Calculated properties

wurtzite GaN alloyed with Lu at 16.7% of the cation sites, (0001) film, -3% biaxial strain, one Ga$_{40}$Lu$_{8}$N$_{48}$ SQS, single-domain by r2SCAN+rVV10 (remark: not checked against measurements) => piezoelectric constant e$_{33}$ 0.60 C/m2, piezoelectric constant e$_{31}$ -0.65 C/m2, piezoelectric constant e$_{15}$ -0.50 C/m2, effective thin-film piezoelectric coefficient e$_{31}$,f -0.87 C/m2
gaseous HfF(NH3), name: amminefluorohafnium by ωB97M-V//ωB97X-D3(BJ) (remark: a ground state's spin is unsure; more diffuse functions might bind the anion more) => H 1s AO contribution to the excess-electron MO (optimized anion) 13 %, N 2s AO contribution to the excess-electron MO (optimized anion) 6 %, Hf 5d AO contribution to the excess-electron MO (optimized anion) 5 %, proportion of the added electron's orbital lying outside the occupied shells of the free atoms at the optimized anion geometry 77 %, r$_{rms}$ of the extra electron's orbital in the relaxed anion 4.0 Å
CH$_{3}$CH$_{2}$CH$_{2}$CH adsorbed on the (010) surface of ScSi with mixed Sc/Si termination (lattice parameters c < a < b) by optB88-vdW//rev-vdW-DF2 (remark: the same calculation in rev-vdW-DF2 missed its lab check; the program warned about an electronic state) => formation energy ΔE$_{f}$ with respect to gaseous CH$_{4}$ and H$_{2}$ 2.80 eV
bare W(110) versus amorphous Si3N4 with 4.3 NH2 and 4.3 NH per nm², initial uptake of WCl5 after the inhibitor (dimethylamino)trimethylsilane (100 Pa; a layer with a one-molecule gap in each cell wherever it stays), precursor at 10 Pa by transition-state theory on r2SCAN+rVV10 (no better than guessing on published processes) (remark: this method missed its lab check on sticking probabilities; first steps on ideal surfaces, not a film's selectivity; one patch of a glass that a learned potential made; the slab has a lower form; this approach missed its lab check on selectivity; uptake on W(110) may be too high) => log10[uptake rate on W(110) / uptake rate on Si$_{3}$N$_{4}$] at 250 °C 0.0, log10[uptake rate on W(110) / uptake rate on Si$_{3}$N$_{4}$] at 400 °C 0.0, log10[uptake rate on W(110) / uptake rate on Si$_{3}$N$_{4}$] at 550 °C 0.0
HCOOH(ads) → COOH(ads) + H(ads) on the Rh(111) surface by rev-vdW-DF2 (remark: not checked against measurements) => energy of reaction with all species adsorbed separately -0.59 eV
L12 Al3Sc (space group Pm-3m) by DFT (r2SCAN) (remark: not checked against measurements) => λ$_{e}$-ph 0.202, transport electron-phonon coupling constant λ$_{tr}$ 0.209, ω$_{log}$ 29.7 meV
clean (110) surface of molybdenum, C atom (in C8H10O2Ru; bonded to 3 C and Ru; one of 2 alike) of the adsorbed product of the step Ru(dmbd)(CO)3 → Ru(dmbd)(CO)2* + CO* (dmbd = 2,3-dimethylbutadiene), adsorbate coverage of 0.89 per nm² by PBEsol ΔSCF on r2SCAN+rVV10 geometries (remark: not checked against measurements; the product may have lower forms; a charge-transfer final state, so the main line may lie higher) => core-level C 1s binding-energy shift (relative to C bonded to 3 C and Ru in gaseous Ru(dmbd)(CO)3, after adding the adsorbate-free surface's work function) -1.63 eV
product complex for Si(OCH$_{3}$)$_{3}$(CH$_{2}$CH$_{2}$CH$_{3}$) + Si(O)(OSiH$_{3}$)$_{3}$ → Si(OCH$_{2}$)(OCH$_{3}$)$_{2}$(CH$_{2}$CH$_{2}$CH$_{3}$) + Si(OH)(OSiH$_{3}$)$_{3}$ in the gas phase, doublet; second reactant: a molecular model of a non-bridging oxygen, which is an Si-O radical; surface modeled: silica by ωB97M-V//ωB97X-D3(BJ) (remark: not checked against measurements) => 298 K enthalpy referenced to the isolated reactants -150.4 kJ mol⁻¹
aqueous Si-O scission with HF as the etching species (Si(OH)$_{3}$-OSiF$_{3}$ cluster for SiO$_{2}$), 3 additional explicit water molecules, 1 M etchant, associative mechanism by ωB97M-V/SMD//B3LYP-D4 (remark: this method missed its lab check) => Gibbs free energy barrier at 25 °C (largest rise from the reactants or any preceding minimum) 40.9 kJ mol⁻¹, per-bond log10 TST rate (rate in s⁻¹) for 1 M etchant at T = 25 °C 5.6, log10 k$_{Eyring}$ (second order, per bond, k in L mol⁻¹ s⁻¹, dilute limit, 25 °C) 5.6
B1-phase AlN with B occupying 12.5% and Y occupying 12.5% of cation sites, unstressed, disorder represented by a single Al$_{36}$B$_{6}$Y$_{6}$N$_{48}$ quasirandom cell by HSE06 on r2SCAN+rVV10 geometries (remark: the same calculation in r2SCAN+rVV10 missed its lab check) => ΔE relative to wurtzite 303.6 meV per formula unit
zincblende InAs (space group F$\bar{4}$3m), Cd incorporated on the In sublattice by r2SCAN+rVV10 => Q$_{Bader}$(Cd), q = -1 0.55 e
bare Pt(111), reaction Ru(tmm)(CO)3 → Ru(tmm)(CO)2* + CO* (Ru(tmm)(CO)3 = tricarbonyl(trimethylenemethane)ruthenium) at a full inhibitor layer of acetylacetone (enol) (bound by Hacac → C5H7O2* + ½ H2; 2.4 per nm²), 1.67 nm² cell by rev-vdW-DF2//r2SCAN+rVV10 (remark: not checked against measurements) => ΔE$_{rxn}$ (separated reactants → adsorbed products) -0.44 eV
W(110) with a (2×1) array of threefold-coordinated O adatoms at a coverage of 0.5 ML, reaction Hf(NMe2)4 → C8H23HfN4* + H* (by C-H scission, on the surface's metal atoms; Hf(NMe2)4 = tetrakis(dimethylamido)hafnium), simulation cell cross-section 1.13 nm² by r2SCAN+rVV10 => Bader atomic charge of the C atom taking part in the reaction, at the transition state 0.52 e, Bader atomic charge of the H atom taking part in the reaction, at the transition state -0.21 e
aqueous cleavage of the Si-O bond of Si(OH)-O at a corner of the cage Si4O6, whose other corners bear H (a cluster model of SiO2) by acid hydrolysis with H3O⁺, 3 additional explicit water molecules, 1 M etchant, associative mechanism by PBE0-D3(BJ)/SMD//B3LYP-D4 (remark: this method missed its lab check; the change with temperature is unreliable; probably too high, as the hydronium must stay beside the bond) => per-bond log10 TST rate (rate in s⁻¹) for 1 M etchant at T = 80 °C 1.1, per-bond log10 TST rate (rate in s⁻¹) for 1 M etchant at T = 160 °C 1.4
CrB-type ZrAl (space group Cmcm) by r2SCAN + SOC (remark: not checked against measurements) => total Fermi surface area, summed over both spins 23.4 Å⁻², average carrier speed at the Fermi level 5.34 ×10⁵ m/s, electronic density of states at the Fermi energy, N(E$_{F}$) 0.585 states/(eV atom)
Si dangling bond (backed by two Ge and one Si) with added NH2 near the interface of HfO2/SiO2 on Si0.75Ge0.25(001) strained to Si, 0.6-Å depth in Si$_{0.75}$Ge$_{0.25}$ relative to interface 4, where the lower (001) face of Si$_{0.75}$Ge$_{0.25}$ meets SiO$_{2}$ by hybrid DFT (HSE06) (remark: one site in one model; shallow levels aren't counted; a lower structure may be missing; the passivant also bonds to other atoms) => q (E$_{VBM}$ ≤ E$_{F}$ ≤ E$_{CBM}$, Si$_{0.75}$Ge$_{0.25}$) 0.00 e
gaseous Mo(NtBu)H2⁻, quartet, anion of: (tert-butylimido)dihydridomolybdenum by ωB97X-D3(BJ) => Hirshfeld partial charge on molybdenum 0.09 e, q$_{Hirshfeld}$(NtBu) -0.56 e, charge from Hirshfeld population analysis on each terminal H bound to the central Mo -0.27 e, Mo Hirshfeld spin population 2.83, Hirshfeld spin population of the tert-butylimido group 0.08, Hirshfeld atomic spin population of each lone hydrogen atom on the central molybdenum 0.04
the gas-phase ion-pair formation e⁻ + WHF4 → WHF3⁺ + F⁻ + e⁻ by r2SCAN-D4//ωB97X-D3(BJ) (remark: not checked against measurements) => 0 K thermochemical limit for the reaction 10.29 eV
pristine (100) surface of TiN, reaction [C5H7O2]* + Ru(dmbd)(CO)3 → [C5H7O2]Ru(dmbd)(CO)2* + CO (Ru(dmbd)(CO)3 = tricarbonyl(2,3-dimethylbutadiene)ruthenium) at a full inhibitor layer of acetylacetone (enol) (bound by Hacac → C5H7O2* + ½ H2; 3.4 per nm²), less one molecule per cell,, simulation cell cross-section 1.78 nm² by optB88-vdW//r2SCAN+rVV10 (remark: not checked against measurements; from a constrained structure, not a true saddle; its electronic state is in doubt) => E$_{a}$ from the adsorbed state 2.77 eV
reaction Ru(EtCp)(dmpd)* + O* → Ru(dmpd)* + cyclo[C(CH2CH3)(O)CHCHCHCH]* on Ru(0001), dmpd: 2,4-dimethylpentadienyl by harmonic transition-state theory on rev-vdW-DF2 (remark: this method missed its lab check on barriers; a lower path, on which other bonds change too, may exist; only an estimate, as no saddle converged) => log10 of the reverse rate constant in s⁻¹ at 300 °C, per site at unit coverages -14.3
reaction Al(N(CH3)2)(Cp)* → Al(N(CH3)2)* + (Cp)* on Al-terminated Al3Ti(110) by rev-vdW-DF2 (remark: the saddle has no imaginary mode on a rigid slab) => Al-C separation at the saddle point for the dissociating bond 4.17 Å, transition-state net Bader charge of the adsorbate -1.18 e, ZPE correction to E$_{a}$,fwd -0.05 eV
low-density a-InGaZnO$_{4}$ model with ρ = 5.24 g·cm⁻³, Zn atom (neighbours O at 1.93, 1.96, 1.96 and 2.11 Å; nearest metal Ga at 2.93 Å), pristine, quenched model 8 by LAK ΔSCF on r2SCAN geometries (remark: not checked against measurements; a learned potential made the glass) => XPS chemical shift ΔE$_{b}$ of the Zn 2p level relative to its mean in the defect-free film 0.03 eV
atomic Cl adsorbed on fluorinated bixbyite Y2O3(111), with 9.3 F per nm², 0.52 adsorbates per nm² by r2SCAN+rVV10 (remark: a self-trapped state could be lower; the gap nearly closes, so it's sensitive to the cell and method; one of several forms of this termination) => shortest bond length between an Cl atom of the adsorbate and an Y atom of the surface 2.59 Å
amorphous In-Ga-Zn-O (In:Ga:Zn = 1:2:1), O atom (of a hydroxyl; neighbours In at 2.12 Å (which has 6 O), In at 2.31 Å (6 O); H at 0.967 Å; 0.97 Å from the defect) at interstitial H (charge +1; as a hydroxyl; nearest metals In at 2.7 Å, Ga at 2.9 Å, In at 2.9 Å, Ga at 3.2 Å and Ga at 3.3 Å), 1 eV line broadening, absolute energy scale set by the measured peak of ZnO by r2SCAN with half a core hole (remark: not checked against measurements; a learned potential made the glass; includes a lasting rearrangement of the glass) => absolute height of the 1st of 5 peaks in the oxygen K-edge absorption spectrum 0.83 Mb, maximum cross-section σ$_{max}$ of O K-edge absorption peak 2 of 5 0.98 Mb, oxygen K-edge X-ray absorption cross section at peak 3 of 5 0.99 Mb, absolute height of the 4th of 5 oxygen K-edge XAS peaks 0.80 Mb, absolute height of the 5th of 5 oxygen K-edge XAS peaks 0.46 Mb
gas-phase ion-pair formation e⁻ + GeH2(iBu) → GeH2⁻ + iBu⁺ (rearranged) + e⁻ by B2GP-PLYP-D3(BJ)//ωB97X-D3(BJ) (remark: not checked against measurements) => 0 K thermochemical limit for the reaction 7.53 eV
substitutional hydrogen on an oxygen site (H_O) in amorphous In$_{2}$O$_{3}$ by hybrid DFT (HSE06) (remark: a learned potential made the glass; not checked against measurements) => std. dev. of ΔE$_{r}$ per H over sites, vacancy filled from H$_{2}$ gas, charge 0 when empty and +1 when filled, Fermi level at the conduction band minimum 0.32 eV, std. dev. of ΔE$_{r}$ per H over sites, vacancy filled from H$_{2}$ gas, charge +2 when empty and +1 when filled, Fermi level at the conduction band minimum 0.35 eV
gaseous BCl3(py), py: pyridine by PBE0-D3(BJ) => B-Cl bond distance, center to ligand 1.827 Å, B-N bond distance, center to ligand 1.615 Å, IAO charge on the central B 0.13 e, Bader charge of the central B atom 2.05 e
aqueous oxidation of the Si-Si bond of SiH-Si under the dimer of a nine-atom cage cut from Si(100) and capped with H (a cluster model of silicon) by HO2⁻, 3 additional explicit water molecules, 1 M etchant, stepwise oxidation by LC-ωPBE-D3(BJ)/SMD//B3LYP-D4 (remark: this method missed its lab check; the change with temperature is unreliable) => per-bond log10 TST rate (rate in s⁻¹) for 1 M etchant at T = 80 °C 0.3
gaseous C2HF, name: fluoroacetylene by ωB97M-V//ωB97X-D3(BJ) => ΔE for cation relaxation from the neutral equilibrium structure -0.22 eV
isolated neutral Co–Tl atom pair, pair energy minus the sum of the isolated-atom energies, lowest state found by scalar-relativistic CCSD(T) (remark: not checked against measurements; lacks spin-orbit coupling, which matters here; less sure, as one determinant describes the pair poorly) => V(r = 1.3 Å) 50.77 eV, V(r = 1.4 Å) 32.71 eV, V(r = 1.5 Å) 21.45 eV
monoclinic Al$_{7}$BN$_{8}$ (space group Cm), C incorporated on the B sublattice, ordered alloy by hybrid DFT (HSE06) (remark: this method missed its lab check on levels) => E$_{ZPL}$ (hole capture, initial charge 0) 3.13 eV, structural relaxation energy after a defect of charge 0 captures a hole 0.90 eV, mean energy of the phonons coupled to hole capture by a centre of charge 0 94 meV, lower bound on the Huang–Rhys factor S for hole capture in charge state 0 9.5, classical activation barrier to radiationless hole capture at a centre of charge 0 1.38 eV, emission peak energy for radiative hole capture in charge state 0 2.23 eV
V segregant at the coincidence interface between Cu(111) and β-Si$_{3}$N$_{4}$(0001), solute at the most open of the Cu sites, 0.50 nm² of interface per solute, matching 9:1 surface unit cells, rotated 0°, Si$_{3}$N$_{4}$ at -0.3% and -0.3% strain by DFT (r2SCAN) (remark: not checked against measurements; an idealized interface, with no sites tried inside the Si3N4; the solute relaxes over 1 Å off that site) => impurity segregation energy with respect to the substitutional position in bulk Cu (negative = attractive) -0.15 eV